Crystal, Symmetry, System, Functional, D_calc [g cm⁻³], Cohesive energy [eV per atom], Density of states at the Fermi level [per eV per atom]
monoclinic Hf3WN6, No. 14, NSP calculation, r²SCAN, 12.63, 6.91, 0.064